Calculated properties

ReMo2TiS8 (#25), Se_S (next to 2 Mo and 1 Ti), site fraction 1/16 | MACE-MPA-0 (machine-learned potential) (remark: doubtful: it includes the strain energy of another functional's geometry) | substitution energy: 0.2 eV